Calculated properties

1. KNpB12 [Fm-3m]: r²SCAN absorption cross section per unit volume of a small sphere in water from 400 to 700 nm 7.5 μm²/μm³, absorption cross section per unit volume of a small sphere in water from 700 to 1350 nm 2.7 μm²/μm³
2. Li₆CoOF₆ [#12]: HSE06 maximum absolute site-projected moment within Co spheres 2.57 μB